Calculated properties

Task: estimate the HSE result for a defect pair of a vacancy on the Zn sublattice and In at the Zn position in wurtzite ZnO (charge 0, spin 1/2, about C1 symmetry, nucleus: Zn with 4 O at 1.94 to 2.00 Å, 2.0 Å from the atom with the most spin) (remark: the isotropic part lacks core polarization).
Answer: a_iso(⁶⁷Zn) -18.9 MHz and Zn-67 anisotropic HFCC A_dip (A∥ = A_iso + 2A_dip) -1.74 MHz

Task: estimate the r2SCAN on HSE06 geometries result for Cr at the Ga position in InGaZnO4 (P2/m) (Ga and Zn ordered in rows, charge +1, spin 1, about Cs symmetry, nucleus: Zn with 4 O at 1.96 to 2.01 Å, 3.23 Å from the atom with the most spin, mean of 2 alike) (remark: the isotropic part lacks core polarization).
Answer: a_iso(⁶⁷Zn) 3.81 MHz and Zn-67 anisotropic HFCC A_dip (A∥ = A_iso + 2A_dip) 0.21 MHz